Simulation summary

According to vdW-DF-C09, GeP2Sr (No. 122) (remark: doubtful: it includes the strain energy of another functional's geometry) has a formation energy per atom of -0.59 eV atom⁻¹.